First-principles data

Cd4Te3Se (space group Pmm2) by r2SCAN+rVV10 with HSE06 band edges => p-type pinning energy E_pin(p) − E_VBM -0.23 eV, depth of the n-type pinning level below EC -0.48 eV
monoclinic LuBiO3 (space group C2/c, monoclinic) by r2SCAN with HSE06 band edges => p-type pinning energy E_pin(p) − E_VBM 1.45 eV
tetragonal ZnGa2SiAs4 (space group I-42m, tetragonal) by r2SCAN with HSE06 band edges => p-type pinning energy E_pin(p) − E_VBM -0.01 eV, depth of the n-type pinning level below EC 0.70 eV
sodalite-type Ca4Al6O13 by r2SCAN with HSE06 band edges (remark: only lower bounds) => p-type pinning energy E_pin(p) − E_VBM 1.07 eV, depth of the n-type pinning level below EC -0.97 eV
orthorhombic NaP (space group P2_12_12_1, orthorhombic) by r2SCAN with HSE06 band edges => p-type pinning energy E_pin(p) − E_VBM -0.45 eV, depth of the n-type pinning level below EC 0.19 eV
monoclinic CuAuSe4 (space group P2_1/m, monoclinic) by r2SCAN with HSE06 band edges => p-type pinning energy E_pin(p) − E_VBM -0.36 eV, depth of the n-type pinning level below EC -0.28 eV
triclinic SrSbS2F (space group P-1, triclinic) by r2SCAN+rVV10 with HSE06 band edges => p-type pinning energy E_pin(p) − E_VBM 0.27 eV
monoclinic GaAlTe3 (space group Cc, monoclinic) by r2SCAN+rVV10 with HSE06 band edges => p-type pinning energy E_pin(p) − E_VBM -0.17 eV, depth of the n-type pinning level below EC 0.02 eV
orthorhombic Ba5Sb4 (space group Cmce, orthorhombic) by r2SCAN+rVV10 with HSE06 band edges (remark: only lower bounds) => p-type pinning energy E_pin(p) − E_VBM -0.65 eV, depth of the n-type pinning level below EC -0.22 eV
gamma-Ge3N4 (space group Fd-3m, cubic) by r2SCAN with HSE06 band edges => p-type pinning energy E_pin(p) − E_VBM 0.52 eV, depth of the n-type pinning level below EC -0.30 eV
Zn2SnSe4 (space group I-4) by r2SCAN+rVV10 with HSE06 band edges => p-type pinning energy E_pin(p) − E_VBM 0.38 eV, depth of the n-type pinning level below EC -0.01 eV
monoclinic Sr4BiI5 (space group C2/m, monoclinic) by r2SCAN+rVV10 with HSE06 band edges => p-type pinning energy E_pin(p) − E_VBM 0.12 eV, depth of the n-type pinning level below EC -0.73 eV
monoclinic LaAs2P3 (space group P2_1/m, monoclinic) by r2SCAN with HSE06 band edges => p-type pinning energy E_pin(p) − E_VBM -1.32 eV, depth of the n-type pinning level below EC -0.44 eV
rhombohedral CdSnF6 (space group R-3, rhombohedral) by r2SCAN with HSE06 band edges (remark: only lower bounds) => p-type pinning energy E_pin(p) − E_VBM 0.72 eV, depth of the n-type pinning level below EC -0.23 eV
zircon-type YAsO4 (space group I41/amd) by r2SCAN with HSE06 band edges (remark: only lower bounds) => p-type pinning energy E_pin(p) − E_VBM 0.86 eV, depth of the n-type pinning level below EC 0.56 eV
double perovskite Ba2CaTeO6 by r2SCAN with HSE06 band edges (remark: only lower bounds) => p-type pinning energy E_pin(p) − E_VBM 0.75 eV
triclinic Rb2Li2SiO4 (space group P-1, triclinic) by r2SCAN with HSE06 band edges (remark: only lower bounds) => p-type pinning energy E_pin(p) − E_VBM 0.79 eV, depth of the n-type pinning level below EC 1.25 eV
monoclinic GeSeS (space group P2_1/c, monoclinic) by r2SCAN+rVV10 with HSE06 band edges => p-type pinning energy E_pin(p) − E_VBM -0.04 eV, depth of the n-type pinning level below EC -0.15 eV
monoclinic Al4GeO8 (space group C2/m, monoclinic) by r2SCAN with HSE06 band edges (remark: only lower bounds) => p-type pinning energy E_pin(p) − E_VBM 1.79 eV
cubic TaRuAs (space group F-43m, cubic) by r2SCAN with HSE06 band edges => p-type pinning energy E_pin(p) − E_VBM -0.06 eV, depth of the n-type pinning level below EC -0.13 eV
tetragonal Ag6SiO4(SeO4) (space group I4_1/amd, tetragonal) by r2SCAN with HSE06 band edges => p-type pinning energy E_pin(p) − E_VBM -0.87 eV, depth of the n-type pinning level below EC -0.63 eV
monoclinic Sr2(CN2)Cl2 (space group C2/m, monoclinic) by r2SCAN with HSE06 band edges (remark: only lower bounds) => p-type pinning energy E_pin(p) − E_VBM 2.05 eV, depth of the n-type pinning level below EC 0.34 eV
Ba6SrZr(BO3)6 (space group R-3) by r2SCAN with HSE06 band edges => p-type pinning energy E_pin(p) − E_VBM 1.36 eV, depth of the n-type pinning level below EC 1.38 eV
rhombohedral SnS2 (space group R-3m, rhombohedral) by r2SCAN+rVV10 with HSE06 band edges => p-type pinning energy E_pin(p) − E_VBM 1.22 eV
triclinic Nb2Se9 (space group P-1, triclinic) by r2SCAN+rVV10 with HSE06 band edges => p-type pinning energy E_pin(p) − E_VBM -0.14 eV
chalcostibite-type CuSbSe2 by r2SCAN+rVV10 with HSE06 band edges => p-type pinning energy E_pin(p) − E_VBM -0.23 eV, depth of the n-type pinning level below EC 0.51 eV
K6Na3GaSb4 (space group P63/mmc) by r2SCAN+rVV10 with HSE06 band edges => p-type pinning energy E_pin(p) − E_VBM -0.16 eV, depth of the n-type pinning level below EC -0.06 eV
hexagonal WSeS (space group P-6m2, hexagonal) by r2SCAN+rVV10 with HSE06 band edges (remark: only lower bounds) => p-type pinning energy E_pin(p) − E_VBM -1.76 eV, depth of the n-type pinning level below EC -1.43 eV
hexagonal Sr3Co(CN)3 (space group P6_3/m, hexagonal) by r2SCAN with HSE06 band edges => p-type pinning energy E_pin(p) − E_VBM 0.37 eV, depth of the n-type pinning level below EC -0.10 eV
MoO3-II (space group P2_1/m, monoclinic) by r2SCAN+rVV10 with HSE06 band edges => p-type pinning energy E_pin(p) − E_VBM 1.45 eV
1T-TiS2 (space group P-3m1) by r2SCAN+rVV10 with HSE06 band edges => p-type pinning energy E_pin(p) − E_VBM 0.43 eV, depth of the n-type pinning level below EC -0.77 eV
triclinic Tl2GeSe3 (space group P-1, triclinic) by r2SCAN+rVV10 with HSE06 band edges => p-type pinning energy E_pin(p) − E_VBM -0.18 eV